First-principles data

## Au2Zn2Sn (P4/mbm), 197Au Mössbauer spectrum
r²SCAN results
Au Mössbauer ΔEQ: -1.64 mm/s
main component Vzz of the EFG tensor at Au: -14.5 ×10²¹ V/m²
Au quadrupolar asymmetry parameter ηQ: 0.66

## Rb3Re2OBr10 (I4/mmm, tetragonal)
r²SCAN+rVV10 shifted to the HSE06 gap results
direct absorption coefficient at 589 nm: 4.3 per μm
ideal solar cell efficiency for a 0.5 μm thick absorber with direct absorption only: 20.5 %

## WO(P2O7) (C2/m, monoclinic), Cu(i) center, under the most favorable growth conditions for the defect
r²SCAN+rVV10 with HSE06 band edges results
remark: further charges may be stable
midgap formation energy: -0.47 eV

## FePt5P (P4/mmm)
r²SCAN+SOC results
anisotropy constant K: 0.62 MJ/m³
magnetocrystalline energy: 0.40 meV per magnetic atom

## Y3BiO3 (C2/m), F on O's site, site 4i at 0.31 0 0.59, in the growth that favours it most
r²SCAN with HSE06 band edges results
remark: further charges may be stable
midgap formation energy: 0.53 eV

## BaCaAg (I4mm)
r²SCAN results
ωp: 3.44 eV
rms band velocity at the Fermi level: 4.89 ×10⁵ m/s
ρλ: 21.9 ×10⁻¹⁶ Ω m²
minimum plasma frequency: 2.85 eV
maximum plasma energy ħω_p: 3.70 eV
resistivity–mean free path product along the best axis: 18.9 ×10⁻¹⁶ Ω m²

## AgAu4Zn2Si (R-3m, rhombohedral)
r²SCAN results
main component Vzz of the EFG tensor at Ag: 0.77 ×10²¹ V/m²

## BSeF (R3m, rhombohedral), at a temperature of 300 K
r²SCAN+rVV10 results
Γ_4ph as a percentage of Γ_total for heat-carrying phonons: 25
percentage of κ_lat carried by phonon coherences: 0.00

## Sn5W8O22 (P6_3/m, hexagonal), Cl(O) center, Wyck. 2a, frac. coords. 0 0 0.25, most defect-favoring growth limit
r²SCAN with HSE06 band edges results
remark: further charges may be stable
defect formation energy at the valence band maximum (q = +1): -0.47 eV

## BaAgTeF (P4/nmm, tetragonal), F(Te) center
r²SCAN+rVV10 with HSE06 band edges results
remark: further charges may be stable
classical barrier for nonradiative electron capture in the +1 charge state: 0.07 eV

## NbV2Au2 (I4/mmm)
r²SCAN+SOC results
orbital moment μL of Au for spins parallel to the c axis: 0.004 μB

## Ag2HgGeO4 (Fmm2)
HSE06+SOC results
Seebeck coefficient at zero doping and 600 K with 1/τ(E) ∝ DOS(E): -641 μV K⁻¹
Seebeck coefficient at zero doping and 900 K with 1/τ(E) ∝ DOS(E): -409 μV K⁻¹

## Ca5BiP2 (I4/mcm, tetragonal)
r²SCAN+rVV10 results
formation energy from the elements: -1.24 eV per atom

## Sb2TeSe2 (R-3m, rhombohedral), holes in the valence band
HSE06+SOC results
Seebeck coefficient at 900 K and a carrier concentration of 1e+18 cm⁻³: 27 μV K⁻¹

## Mn4NiAl5 (P4/mmm, tetragonal)
r²SCAN+SOC results
anisotropy constant K: 0.085 MJ/m³
magnetocrystalline energy: 0.018 meV per magnetic atom

## Ba3Rh2HfO9 (P-3m1, trigonal)
HSE results
magnitude of the largest Rh magnetic moment within atomic spheres: 0.59 μB
magnitude of the largest O magnetic moment within atomic spheres: 0.16 μB

## C (Fd-3m), Zn on C's site
HSE results
remark: further charges may be stable
(+/0) charge transition level above the VBM: 1.05 eV
donor ionization energy (+/0): 4.26 eV
acceptor ionization energy (0/-): 1.96 eV
(0/-) charge transition level below the CBM: 3.34 eV
(-/2-) charge transition level above the VBM: 3.07 eV
(-/2-) charge transition level below the CBM: 2.23 eV

## CuAlHfS4 (Imma)
HSE06+SOC results
intrinsic S at 600 K: -318 μV K⁻¹
intrinsic S at 900 K: -190 μV K⁻¹

## filled skutterudite CeFe4P12 (Im-3), at 600 K
r²SCAN results
median MFP of heat-carrying phonons: 19 nm
median velocity of the phonons responsible for heat conduction: 3.5 km s⁻¹
median lifetime of heat-carrying phonons: 5.9 ps

## C11H11BF2O3S (P-1, triclinic)
r²SCAN+rVV10 shifted to the HSE06 gap results
constringence: 6.2

## lanthanum orthotantalate (I4_1/a, tetragonal), n-type conduction
HSE06+SOC results
maximum PF/τ at 300 K: 19 ×10¹⁰ W/(m K² s)
maximum PF/τ at 600 K: 35 ×10¹⁰ W/(m K² s)
maximum PF/τ at 900 K: 40 ×10¹⁰ W/(m K² s)

## Sr5Ge2P (I4/mcm, tetragonal)
r²SCAN results
net spin moment: 0.00 Bohr magnetons per atom

## Bi2Se2S (R3m, rhombohedral)
r²SCAN+SOC results
remark: The undoped crystal's own electrons and holes change the coefficient by 10 μV/K or more up to 10¹⁸ per cm³ at 300 K, up to 10¹⁹ at 600 K and up to 10²⁰ at 900 K, and the second set's often at heavier doping and lower temperature too. Those values, of which some even have their sign reversed, hang on the gap, and on giving electrons and holes the same relaxation time. r2SCAN usually makes a gap too narrow. HSE06 gives these bands a gap of 0.38 eV
intrinsic S at 900 K: -58 μV K⁻¹

## Ag3AuSe2 (I4132), 197Au Mössbauer spectrum
r²SCAN results
Au Mössbauer ΔEQ: -4.24 mm/s
main component Vzz of the EFG tensor at Au: -40.0 ×10²¹ V/m²
Au quadrupolar asymmetry parameter ηQ: 0.00